crystal; symmetry; method; remark; magnetic moment [μ_B/atom]
Zr₃Te; I4̄; r²SCAN; -; 0.0
GaRhTi₆; Pmna; r²SCAN; the magnetic order is undecided; 0.1
Rh₃LiO₆; Pnma; r²SCAN; the magnetic order is undecided; 0.0
W2NiRh2Ir3; Amm2; r²SCAN; -; 0.0